gaseous SbHBr2, name: dibromohydridoantimony by binary-encounter-Bethe (BEB) theory on G0W0 levels//ωB97X-D3(BJ) (remark: this method missed its lab check) -> peak electron-impact TICS 13.9 Å²